First-principles data

## YNi₂(100) (Fd3̄m) on a Mo₃Al₂C(100) (P4₁32) substrate
r2SCAN+rVV10 results
separation work: 4.06 J/m²
d_min (film–substrate): 1.97 angstrom
contact potential difference V_CPD: -0.366 eV

## P6/mmm YbSi2(10-11) on Pnma Bi2S3(100)
r2SCAN+rVV10 with HSE06 band edges results
remark: this method failed a lab check: a barrier's change between two metals on one substrate
electron Schottky barrier: -0.318 eV
hole Schottky barrier: 1.94 eV

## interface of GaAs with In₀.₂₅Ga₀.₇₅As₀.₇₅P₀.₂₅, (001) orientation, at the in-plane lattice constant of GaAs
HSE06 with spin–orbit coupling results
conduction band discontinuity ΔEc (positive if higher in the second layer): -0.0988 eV
valence band discontinuity ΔEv (positive if higher in the first layer): 0.0232 eV
calculated Eg(first layer): 1.30 eV
calculated Eg(second layer): 1.23 eV

## Cd₂Ca [Imma]
r2SCAN results
magnetic moment per atom: 0.00 μB per atom